Computed values

Calculations on Ba3AsN in P63/mmc with r²SCAN+rVV10 yield a minimum optical vibrational frequency of -20 cm^-1 and a highest Γ-point phonon frequency including LO–TO splitting of 473 cm^-1.